Calculated properties

Calculations on Ta4GaSiN2 (P-6m2) with PBEsol yield an incompressibility of 242 GPa. Calculations on Zr3S5Se (Cm) (cell parameters taken from Sn3S5Se) with HSE06+D3(BJ) yield a theoretical minimum vertical band gap of 1.445 eV. With r2SCAN+rVV10, we obtain for MnFe2Co3 (P4/mmm) (+1.2% biaxial strain in the (110) plane) a volume per atom of 11.6 Å³ per atom. Calculations on rhombohedral LaGaO3 (R-3c) (+3.6% [1-100] uniaxial strain) with r2SCAN yield a lowest ω_opt(Γ) (< 0 if imaginary) of 36.83 cm-1, a direction-averaged optical dielectric constant of 4.671 and a mean long-wavelength refractive index of 2.161. Calculations on CsBe4P3 (P4/mmm) (-1% uniaxial strain along [100]) with PBEsol yield an energy relative to the unstrained structure of 0.794 meV per atom and a stress along the uniaxial loading direction (positive for tension) of -1.508 GPa. With optB88-vdW, we obtain for Cu2ZnHfSe4 (I-42m) (remark: doubtful) a harmonic mean of the directional hole effective masses of 1.542 m_0. With r2SCAN, we obtain for TaVGe (P4/nmm) a volume per atom of 15.2 Å³ per atom. Calculations on Sc2Si (P4/nmm) with PBEsol yield an electron-phonon resistivity at 300 K of 59.5 uOhm cm.